DFT results

| crystal | space group | system | theory | remark | result |
|---|---|---|---|---|---|
| Mn₂RbKO₃ | R-3m | - | CHGNet 0.3.0 (machine-learned potential) | not the ground state | mean atomic volume 26.9 Å³/atom |
| As | - | sheet, +2% uniaxial strain in its plane, at right angles to a shortest lattice vector | revTPSS | - | conduction-band effective mass 0.38 m_e |